First-principles data

## gas-phase reaction Re(OH)4⁻ → Re(OH)3 + OH⁻
ωB97M-V//ωB97X-D3(BJ) results
remark: not checked against measurements; a ground state's spin is unsure
ΔE_diss(0 K): 3.37 eV